Sr5CaO6 (C2/m, #12) by r²SCAN → elastic constant C11 178 GPa, elastic constant C12 54.4 GPa, elastic constant C13 57.6 GPa, elastic constant C22 177 GPa, elastic constant C23 57.4 GPa, elastic constant C33 174 GPa
Sr2Zn3Ga4Sn (P-4m2) by r²SCAN → interband part of Im ε(ω) at a photon energy of 0.5 eV 44, interband part of Im ε(ω) at a photon energy of 0.75 eV 25, interband part of Im ε(ω) at a photon energy of 1 eV 19, interband part of Im ε(ω) at a photon energy of 1.25 eV 20, interband part of Im ε(ω) at a photon energy of 1.5 eV 23, interband part of Im ε(ω) at a photon energy of 2 eV 25